Simulation summary

Within r2SCAN+rVV10, AlN in the NaCl (B1) structure containing 8.33% lithium and 16.7% titanium on the metal sites (no applied stress, one SQS realization with cell contents Al₃₆Ti₈Li₄N₄₈) is found to have a N effective coordination number of 5.8 and a d_mean(N), bond length of 2.034 Å.

A beryllium–sulfur defect pair (BeGa–SO) in monoclinic gallia (charge 0, spin 1/2, on the Ga site with 4 O at a mean 1.84 Å and the O site with 3 Ga at a mean 1.91 Å, about Cs symmetry, nucleus: O with 3 Ga at 1.84 to 1.93 Å, 3.07 Å from the atom with the most spin, mean of 2 alike) was studied in HSE06 (remark: this charge is never the stable one), where its isotropic hyperfine interaction with the oxygen-17 nucleus equals -6.31 MHz, its uniaxial hyperfine constant b of the oxygen-17 nucleus (A∥ = a + 2b) equals -3.08 MHz, its quadrupolar coupling constant χ of oxygen-17 equals 6.74 MHz, its asymmetry of the EFG tensor equals 0.06, its local spin population from Voronoi analysis equals 0.018 electrons and its integrated s spin density inside the atomic PAW sphere equals 0.001 electrons.